Compound & Theory & Remark & Result \\
\hline
Dy2O3(110) covered by CoPt(100) & r²SCAN+rVV10 & this method failed a lab check: work of separation & ideal work of separation 1.97 J/m^2 \\
NaLuS2(10-14) covered by KH(100) & r²SCAN+rVV10 & - & ideal work of separation 0.70 J/m^2; shortest distance across the interface 2.29 Å; dipole potential step across the interface -2.75 eV \\
P-4m2 CdZnTe2(100) [zincblende (110)] on Pm-3m CsPbF3(100) & r²SCAN+rVV10 & - & ideal work of separation 0.23 J/m^2; shortest distance across the interface 2.14 Å; dipole potential step across the interface 1.10 eV \\
I-42d AgInTe2(110) on F-43m CdTe(110) & r²SCAN+rVV10 & - & work of separation W_sep 0.74 J/m^2; minimum film–substrate interatomic distance 2.76 Å; potential energy step across the interfacial dipole layer 0.09 eV \\